{"formula": "La2Cu2O5", "sg": "C2/m, #12", "xc": "WC", "density of states within about 0.4 eV of the Fermi level [states/eV per atom]": 0.234}
{"formula": "Fe3Pd5", "sg": "Cmmm", "case": "neutral Fe vacancy (next to 2 Fe and 10 Pd), 32-atom cell", "xc": "r2SCAN", "density of states within about 0.4 eV of the Fermi level [states/eV per atom]": 0.677, "spin polarisation near the Fermi level [%]": -59.24, "net spin moment of the cell [μB]": 43.37, "largest spin moment on one atom [μB]": 3.493}